First-principles data

Q: What does rev-vdW-DF2 give for atomic Si adsorbed on Si-terminated Mo3Si(110) precovered with 11.8 O per nm² (1.35 nm² cell) (remark: the surface itself rearranges; the layer rearranges into a higher form than its reference, and a lower one may exist; the layer has a lower arrangement that the search missed)?
A: The shortest bond from adsorbate Si to surface Si is 2.34 Å and the shortest bond from adsorbate Si to surface Mo is 2.68 Å.